Computed values

Calculations on BeHgS₅Zn₃ (R3m, No. 160) with r2SCAN yield a hole effective mass m$_{h}$* harmonically averaged over directions of 0.596 mₑ. Calculations on YScV2O8 (I-4) (+1.5% biaxial strain in the (001) plane) with r2SCAN yield a strain along the (001) plane normal of -1.383 %.